Crystal & Symmetry & Case & Functional & Remark & ΔE$_{sub}$ [eV] \\
\hline
BaSrGe$_{3}$ & C2/c & Bi substitutional on Ge (BiGe) (site 2 of 3), 1 in 18 & r2SCAN+SOC & doubtful: it includes the strain energy of another functional's geometry & -0.1 \\
Mg$_{2}$SiTe$_{4}$ & I$\bar{4}$2m & Bi substitutional on Si (BiSi), 1 in 8 & optB88-vdW & doubtful: it includes the strain energy of another functional's geometry & 0.7 \\
FeSi-type PdAl & - & Co substitutional on Pd (CoPd), 1 in 16 & PET-OMat-S (machine-learned potential) & - & 1.1 \\
LiLuC$_{2}$O$_{6}$ & R$\bar{3}$ & Zn substitutional on Li (ZnLi), 1 in 4 & DFT (PBEsol) & - & 4.6 \\